Simulation summary

We ran rVV10 on tetragonal vanadyl molybdate (P4/n, tetragonal) (remark: in its own antiferromagnetic order) and found that its net magnetic moment is 0.00 μB per atom.